{"formula": "gas-phase reaction Hf(N(CH3)2)3Cp → Hf(N(CH3)2)2Cp + N(CH3)2", "xc": "optB88-vdW//PBE0-D3(BJ)", "remark": "not checked against measurements", "reaction enthalpy ΔrH at T = 298 K [kJ/mol]": 364.5}
{"formula": "TaN/IrAl(110) interface with a thin melt-quenched TaN layer on CsCl-type IrAl", "case": "43 atoms/nm² layer, averaged over 2 samples, 101 Å² surface cell", "xc": "r²SCAN", "remark": "a learned potential made the layer", "avg. Al-Ta bond length, deposit–substrate [Å]": 2.92, "avg. Ir-Ta bond length, deposit–substrate [Å]": 2.88}
{"formula": "zircon-type hafnium silicate", "case": "oxygen divacancy, charge -1, spin 1/2, about C1 symmetry, nucleus: O with 1 Si at 1.70 Å and 2 Hf at 2.09 to 2.22 Å, 4.15 Å from the atom with the most spin", "xc": "r2SCAN on HSE06 geometries", "remark": "this charge is never the stable one; in a test radical the isotropic part was over 25% off the all-electron value", "isotropic ¹⁷O hyperfine constant A_iso [MHz]": -19.3, "anisotropic ¹⁷O hyperfine coupling constant b (A∥ = a + 2b) [MHz]": -1.59}
{"formula": "dried amorphous SiO2 surface with strained, exposed Si and a free OH density of 1.4 nm⁻²", "case": "C atom (bonded to 2 H, O and C) of intact adsorbed SiMe3(OEt), areal coverage of 0.69 per square nanometer", "xc": "HSE06 ΔSCF on r2SCAN+rVV10 geometries", "remark": "its lab check passed, but had no case like this; one small patch, and a learned potential made the glass; the surface is metastable, as it has a lower form", "C 1s XPS binding energy referred to the vacuum level of the surface before adsorption and calibrated to a single measured peak [eV]": 293.05}
{"formula": "clean Si(001)-2×1 at an in-plane strain of +1.5%", "case": "reaction Si2H6(g) → Si2H5* + H* (dissociative adsorption) at the two atoms of one dimer (bare Si and bare Si), 2.44 nm² surface cell", "xc": "rev-vdW-DF2//r2SCAN+rVV10", "remark": "not checked against measurements", "pre-reaction adsorption energy, negative when bound [eV]": -0.62, "reaction energy ΔE, separated reactants → product [eV]": -2.33}
{"formula": "the bcc W(110) / about 7 Å of melt-quenched WO2 / bcc W(110) junction", "case": "the lowest in energy of 3 small samples, listed from the bottom up, close-packed rows parallel", "xc": "LDA + Landauer transport", "remark": "the same calculation in r2SCAN missed its lab check on sharp joins of pure metals; a learned potential made the glass; the film has reacted with the leads; its magnetic state is unsure", "resistance-area product [fΩ m²]": 6.88, "average electron reflection coefficient [%]": 86.4, "Landauer conductance divided by cross-sectional area [×10¹⁵ S/m²]": 0.1256}
{"formula": "clean (100) surface of MgO", "case": "reaction Mg(acac)* + Hacac(g) → Mg(acac)2* + H* (on O) at a top Mg atom (originally bonded to 5 O), 1.41 nm² surface cell", "xc": "rev-vdW-DF2//r2SCAN+rVV10", "remark": "not checked against measurements; a state may be metastable; crowded by its periodic images", "ΔE of ligand uptake [eV]": -1.06}
{"formula": "bare Mo(110)", "case": "surface Mo atom (bonded to 10 Mo, and to 2 C of the adsorbate; 0.1 Å above the adsorbate-free surface's top heavy atom) beside intact adsorbed C2H4, coverage 0.89 per nm²", "xc": "r2SCAN ΔSCF on r2SCAN+rVV10 geometries", "remark": "at best metastable, as a reacted form is lower", "Mo 3d5/2 XPS peak position on a Fermi-referenced binding-energy scale calibrated with one measured line [eV]": 227.82, "ΔBE(Mo 3d5/2) vs. the substrate peak [eV]": -0.07, "Mo 3d5/2 CLS in the initial-state approximation, relative to the substrate peak [eV]": 0.02, "final-state contribution to the Mo 3d5/2 core-level shift relative to the substrate peak [eV]": -0.09}
{"formula": "P63mc GaN containing 2.7×10²¹ cm⁻³ of Si_Ga substitutional defects (6.25% of Ga sites)", "case": "regularly spaced neutral dopants, constrained to the pristine r2SCAN cell, no SO coupling", "xc": "HSE06 on r2SCAN geometries", "remark": "not checked against measurements", "scattering potential of the dopant for conduction electrons (product of cell volume and r.m.s. matrix element, wave vector change 0.61 Å⁻¹, 1.21 eV from the band edge) [eV Å³]": 42}
{"formula": "dissociative ionization of gaseous BrNO into NBr + O⁺ + 2 e⁻ by electron impact", "xc": "CCSD(T)//ωB97X-D3(BJ)", "remark": "not checked against measurements", "0 K thermochemical limit for the reaction [eV]": 18.93}
{"formula": "gas-phase reaction SeI → Se + I", "xc": "CCSD(T)//PBE0-D3(BJ)", "remark": "spin-orbit coupling is treated only roughly", "bond dissociation enthalpy, ΔH_298 [kJ/mol]": 182.6}
{"formula": "gas-phase dissociation InMeF2 → InMeF + F", "xc": "r2SCAN-D4//ωB97X-D3(BJ)", "remark": "not checked against measurements", "bond dissociation energy D_0 [eV]": 4.70}
{"formula": "the first transition state in the aqueous oxidation of the Si-Si bond of SiH2(OH)-Si(SiH3)(GeH3)2 (a cluster model of SiGe) by peracetic acid", "case": "3 further explicit waters, etchant at 1 mol/L, multistep oxidation; at this point: Si-O forms and H transfer", "xc": "ωB97M-V/SMD//B3LYP-D4", "WBI(Si–Si_leaving)": 0.89, "IAO-derived charge of the silicon center [e]": 0.95, "IAO-derived partial atomic charge on the Si being displaced [e]": -0.16, "Wiberg index of the developing Si···O bond": 0.40}
{"formula": "aqueous-phase oxidation by the HO2⁻ anion of the Si–H bond in SiGeSn modeled as a Si(SiH3)(SnH3)(OH)–H cluster", "case": "microsolvated by 3 additional H2O, c(etchant) = 1 mol/L, oxidation in multiple steps", "xc": "ωB97M-V/C-PCM//B3LYP-D4", "remark": "this method missed its lab check; the change with temperature is unreliable; probably too high, as this functional overestimates saddles with a long O-O bond", "log₁₀(k_TST/s⁻¹) per bond (80 °C, [etchant] = 1 M)": 1.4}
{"formula": "m-zirconia", "case": "complex formed by a C dopant on an O site and a C dopant on an O site, charge -2, at a 4-fold site of O and a 3-fold site of O, C1 symmetry, local vibrational mode: the only one, mainly a stretch of C-C", "xc": "RPBE at r2SCAN's lattice", "remark": "its lab check passed, but had no case like this", "harmonic frequency [cm^-1]": 989}
{"formula": "pair of neutral Ge and Re atoms in vacuum", "case": "lowest electronic state obtained, classical binary collision, repulsive part of the potential only, energy in the centre-of-mass frame", "xc": "scalar-relativistic LDA", "remark": "not checked against measurements", "momentum-transport cross section for collisions at 100 eV [Å²]": 4.54, "momentum-transport cross section for collisions at 300 eV [Å²]": 2.93, "momentum-transport cross section for collisions at 1000 eV [Å²]": 1.67, "momentum-transport cross section for collisions at 3000 eV [Å²]": 0.943}
{"formula": "gas-phase reaction Zn(NHMe)2 → Zn(NHMe) + NHMe", "xc": "PBE0-D3(BJ)", "remark": "not checked against measurements", "bond dissociation enthalpy, ΔH_298 [kJ/mol]": 300.5, "reaction entropy change at 298 K, 1 bar [J/(mol K)]": 171}
{"formula": "S in place of one Ru atom 4.3 Å below the Al-terminated RuAl(100) surface", "xc": "r2SCAN+rVV10 on rescaled rev-vdW-DF2 geometries", "remark": "the same calculation in rev-vdW-DF2 missed its lab check on pure metals", "reaction energy for substituting S for Ru, consuming H2S(g) and releasing H2(g) and Ru(s) [eV]": 1.66}
{"formula": "bare C54-TiSi2(001)", "case": "reaction HfCp2Me2 → Hf(C5H5)Me2* + C5H5* (HfCp2Me2 = bis(cyclopentadienyl)dimethylhafnium), 1.57 nm² cell", "xc": "RPBE//r2SCAN+rVV10", "remark": "not checked against measurements; other bonds change too; the slab has a lower form", "ΔE, separated reactants → adsorbed products [eV]": -0.11}
{"formula": "Al replacing In, plus added H, near the interface of an amorphous HfO2 layer on amorphous In3GaZn2O8", "case": "d_int = 3.3 Å (in a-In3GaZn2O8, from interface #1)", "xc": "HSE06", "remark": "one site in one model; its depth differs with its charge", "net spin moment of the cell at charge +3 [μ_B]": 0.00}
{"formula": "rutile TiO2 with 1 Ti replaced by Sr and 1 oxygen vacancy in a supercell of 16 formula units", "case": "lowest-energy configuration found, relaxed at zero stress, space group Cm, ideal rutile axes a ≤ b, single domain, clamped, 0 K", "xc": "LDA", "remark": "the same calculation in r2SCAN+rVV10 missed its lab check; the rutile cell is partly reconstructed; the rutile cell can't hold a distortion that may lower it; the cell is polar, so this may be a frozen ferroelectric's response; undoped rutile TiO2 comes out much too soft", "smallest principal value of the zero-frequency dielectric tensor": 74.0, "intermediate principal component of the diagonalized static dielectric tensor": 109, "largest principal static dielectric constant": 217}
{"formula": "Al2O3 (amorphous, 7.2 surface OH per nm²)", "case": "N atom (bonded to C and N, and to Al of the surface) of intact adsorbed 1,2,4-triazole, areal coverage of 0.90 per square nanometer", "xc": "r2SCAN ΔSCF on r2SCAN+rVV10 geometries", "remark": "not checked against measurements; one small patch, and a learned potential made the glass; the surface is metastable, as it has a lower form", "core-level N 1s binding-energy shift (relative to N bonded to C and N in gaseous triazole) [eV]": 0.27, "initial-state part of the N 1s shift (relative to N bonded to C and N in gaseous triazole) [eV]": 1.36, "final-state (screening) part of the N 1s shift (relative to N bonded to C and N in gaseous triazole) [eV]": -1.09}
{"formula": "hydroxylated monoclinic HfO2(-111), with 2.3 terminal OH and 2.3 bridging OH per nm²", "case": "etch step HCl(g) → Cl (on 1 Hf) + H (on 1 O) (HCl splitting its H-Cl bond, starting over Hf and O), 1.31 nm² cell", "xc": "rev-vdW-DF2//r2SCAN+rVV10", "remark": "not checked against measurements", "binding energy of the reactant on the surface before reaction (negative if bound) [eV]": -0.51, "ΔE_rxn (separated reactants → product) [eV]": -1.46}
{"formula": "electron-impact ion-pair formation from gas-phase RuCl(CO) giving Ru(CO)⁺ and Cl⁻", "xc": "r2SCAN-D4//ωB97X-D3(BJ)", "remark": "not checked against measurements; a ground state's spin is unsure", "0 K thermochemical limit for the reaction [eV]": 7.84}